When a Ni$_{Ga}$ center in zinc-blende AsGa in F-43m (most stable geometry for each charge state) is calculated with hybrid DFT (HSE06), the lowest principal value of the elastic dipole (positive if it expands the crystal) (charge 0) is -3.3 eV, the middle principal value of the elastic dipole (positive if it expands the crystal) (charge 0) is -1.8 eV and the highest principal value of the elastic dipole (positive if it expands the crystal) (charge 0) is -1.8 eV.